Computed values

[HSE06 + one-dimensional multiphonon theory] wurtzite ZnO [P63mc, No. 186], Re_Zn, net magnetization 2 μB (q = +3), 3 μB (q = +2) (remark: the repulsion is overstated; such values missed their lab check badly, and real capture can be far faster): direct multiphonon capture cross-section at 300 K (hole capture at charge +2) = 3.5e-22 cm², direct multiphonon capture cross-section at 150 K (hole capture at charge +2) = 2.6e-24 cm², direct multiphonon capture cross-section at 450 K (hole capture at charge +2) = 4.1e-21 cm², direct multiphonon capture coefficient at 300 K (hole capture at charge +2) = 3.1e-15 cm³/s, activation energy of the capture cross-section near 300 K (hole capture at charge +2) = 0.17 eV
[r2SCAN + one-dimensional multiphonon theory with HSE06 coupling] zinc-blende ZnS [F-43m], Ge on Zn's site, net spin 1 μB at charge +1 and 0 μB at charge 0 (remark: from an extrapolated curve; other routes probably dominate; such values missed their lab check badly, and real capture can be far faster): direct multiphonon capture cross-section at 300 K (electron capture at charge +1) = 2.8e-17 cm²
[DD-r2SCAN + one-dimensional multiphonon theory with HSE06 coupling] zinc-blende CdTe [F-43m], Ge on Cd's site, net spin 0 μB at charge +2 and 1 μB at charge +1 (remark: from an extrapolated curve; other routes probably dominate; such values missed their lab check badly, and real capture can be far faster): direct multiphonon capture cross-section at 300 K (electron capture at charge +2) = 4.9e-19 cm²
[r2SCAN + one-dimensional multiphonon theory with HSE06 coupling] α-Al2O3 [R-3c, No. 167], Pt_i, net magnetization 0 μB (q = +2), 1 μB (q = +1) (remark: other routes probably dominate; such values missed their lab check badly, and real capture can be far faster): direct multiphonon capture cross-section at 300 K (electron capture at charge +2) = 2e-22 cm², direct multiphonon capture cross-section at 300 K (hole capture at charge +1) = 2.6e-21 cm²
[HSE06 + one-dimensional multiphonon theory] HfZrO4 (hafnium zirconium oxide) [Pc, No. 7], W_Hf–H_i pair, total magnetic moment 1 μB for q = -2 and 0 μB for q = -3, metastable configuration at q = -3 (remark: such values missed their lab check badly, and real capture can be far faster): direct multiphonon capture cross-section at 300 K (electron capture at charge -2) = 1.9e-19 cm², direct multiphonon capture cross-section at 150 K (electron capture at charge -2) = 1.3e-20 cm², direct multiphonon capture cross-section at 450 K (electron capture at charge -2) = 7.2e-19 cm², direct multiphonon capture coefficient at 300 K (electron capture at charge -2) = 1.7e-12 cm³/s, activation energy of the capture cross-section near 300 K (electron capture at charge -2) = 0.09 eV
[DD-r2SCAN + one-dimensional multiphonon theory with HSE06 coupling] wurtzite GaN [P63mc, No. 186], S_N–Sn_Ga pair, total magnetic moment 0 μB for q = +2 and 1 μB for q = +1, metastable configuration at q = +2 (remark: the pair isn't bound at some charges; from an extrapolated curve; near or past the s-wave limit, so it only shows fast capture; such values missed their lab check badly, and real capture can be far faster): direct multiphonon capture cross-section at 300 K (electron capture at charge +2) = 2.6e-12 cm²
[DD-r2SCAN + one-dimensional multiphonon theory with HSE06 coupling] 4H-SiC, H_i–O_i pair, total magnetic moment 1 μB for q = 0 and 0 μB for q = -1, metastable configuration at q = -1 (remark: one charge is never the lowest (negative U); such values missed their lab check badly, and real capture can be far faster): direct multiphonon capture cross-section at 300 K (electron capture at charge 0) = 3.9e-15 cm²
[DD-r2SCAN + one-dimensional multiphonon theory with HSE06 coupling] tetragonal SrTiO3, Au_Ti, net magnetization 1 μB (q = 0), 0 μB (q = -1) (remark: one charge is never the lowest (negative U); depends on the cell's size; may include a distortion of the host itself; other routes probably dominate; depends on where the coupling is taken; such values missed their lab check badly, and real capture can be far faster): direct multiphonon capture cross-section at 300 K (hole capture at charge -1) = 3.3e-16 cm²
[r2SCAN + one-dimensional multiphonon theory with HSE06 coupling] α-quartz SiO2 [P3221], F on O's site next to Hf on Si's site, net spin 0 μB at charge +1 and 1 μB at charge 0, in a metastable form at charge 0 (remark: it has rearranged away from the named sites; one charge is never the lowest (negative U); one vibration describes it poorly; from an extrapolated curve; near or past the s-wave limit, so it only shows fast capture; such values missed their lab check badly, and real capture can be far faster): direct multiphonon capture cross-section at 300 K (electron capture at charge +1) = 8.1e-13 cm²
[DD-r2SCAN + one-dimensional multiphonon theory with HSE06 coupling] wurtzite BeO [P63mc, No. 186], H_i, net magnetization 1 μB (q = 0), 0 μB (q = -1) (remark: one charge is never the lowest (negative U); such values missed their lab check badly, and real capture can be far faster): direct multiphonon capture cross-section at 300 K (electron capture at charge 0) = 1.4e-20 cm²
[HSE06 + one-dimensional multiphonon theory] monoclinic HfO2 [P21/c], Lu on Hf's site next to a vacancy of O, on the O site with 3 Hf neighbours at a mean 2.08 Å, net spin 0 μB at charge -1 and 1 μB at charge -2 (remark: the pair isn't bound at some charges; such values missed their lab check badly, and real capture can be far faster): direct multiphonon capture cross-section at 300 K (electron capture at charge -1) = 8.9e-19 cm², direct multiphonon capture cross-section at 150 K (electron capture at charge -1) = 2.4e-20 cm², direct multiphonon capture cross-section at 450 K (electron capture at charge -1) = 5.1e-18 cm², direct multiphonon capture coefficient at 300 K (electron capture at charge -1) = 8.4e-12 cm³/s, activation energy of the capture cross-section near 300 K (electron capture at charge -1) = 0.12 eV
[HISS + one-dimensional multiphonon theory with HSE06 coupling] sinoite (Si2N2O), P_Si, net magnetization 1 μB (q = 0), 0 μB (q = -1) (remark: one charge is never the lowest (negative U); it has rearranged away from the named sites; one vibration describes it poorly; such values missed their lab check badly, and real capture can be far faster): direct multiphonon capture cross-section at 300 K (electron capture at charge 0) = 9.6e-15 cm²
[HSE06 + one-dimensional multiphonon theory] InGaZnO4 [P2/m], Sn on Ga's site next to a vacancy of Ga, with its cations ordered, net spin 1 μB at charge +1 and 2 μB at charge 0, in a metastable form at charge +1 (remark: may be a broken-symmetry spin state; one charge is never the lowest (negative U); the spin is unsure; the carrier's state changes on the way, so the curve is extrapolated; from an extrapolated curve; other routes probably dominate; such values missed their lab check badly, and real capture can be far faster): direct multiphonon capture cross-section at 300 K (electron capture at charge +1) = 1.6e-20 cm², direct multiphonon capture cross-section at 150 K (electron capture at charge +1) = 1.1e-21 cm², direct multiphonon capture cross-section at 450 K (electron capture at charge +1) = 2e-19 cm², direct multiphonon capture coefficient at 300 K (electron capture at charge +1) = 3.8e-13 cm³/s, activation energy of the capture cross-section near 300 K (electron capture at charge +1) = 0.15 eV
[HSE06 + one-dimensional multiphonon theory] HfSiO4 [I41/amd, No. 141], Ni_Hf, net magnetization 3 μB (q = +1), 2 μB (q = 0) (remark: such values missed their lab check badly, and real capture can be far faster): direct multiphonon capture cross-section at 300 K (hole capture at charge 0) = 4.2e-16 cm², direct multiphonon capture cross-section at 150 K (hole capture at charge 0) = 6.2e-16 cm², direct multiphonon capture cross-section at 450 K (hole capture at charge 0) = 3.1e-16 cm², direct multiphonon capture coefficient at 300 K (hole capture at charge 0) = 2.6e-09 cm³/s, activation energy of the capture cross-section near 300 K (hole capture at charge 0) = -0.02 eV
[HISS + one-dimensional multiphonon theory with HSE06 coupling] beta-Ga2O3, V_Ga–H_i pair, 4-fold O-coordinated Ga site, mean distance 1.84 Å, total magnetic moment 2 μB for q = +2 and 1 μB for q = +1 (remark: the same atoms are lower as another defect; the carrier changes its orbital on the way; one vibration describes it poorly; other routes probably dominate; such values missed their lab check badly, and real capture can be far faster): direct multiphonon capture cross-section at 300 K (electron capture at charge +2) = 2.8e-17 cm²
[r2SCAN + one-dimensional multiphonon theory with HSE06 coupling] cubic In2O3, F_i, net magnetization 1 μB (q = 0), 0 μB (q = -1) (remark: one vibration describes it poorly; the host also self-traps holes; from an extrapolated curve; near or past the s-wave limit, so it only shows fast capture; such values missed their lab check badly, and real capture can be far faster): direct multiphonon capture cross-section at 300 K (hole capture at charge -1) = 7.2e-15 cm²